Calculated properties

Calculations on the Ni_Mo + C_i defect complex in cubic Mo (Im-3m) (108-site supercell, pair separation 1.96 Å, 4 common host neighbors, C coordinated by 4 Mo) with r2SCAN yield a d_min(C-Mo) of 1.94 Å.